Computed values

Task: estimate the LC-ωPBE result for AlTlPAs in #160.
Answer: computed Eg^dir 5.531 eV

Task: estimate the GW (G0W0@r2SCAN) result for InB3N4 in #8.
Answer: computed Eg^dir 1.717 eV

Task: estimate the HSE12 result for monoclinic arsenic selenide in #14 (+0.75% biaxial strain in the (010) plane).
Answer: computed Eg^dir 2.625 eV
In the lab, unstrained As2Se3 (phase not stated) shows a smallest direct gap of 2.0 eV (single crystal, 300 K, optical absorption).

Q: What does SCAN give for AcBr2I in #63 (+3% uniaxial strain along [010])?
A: The computed Eg^dir is 3.388 eV.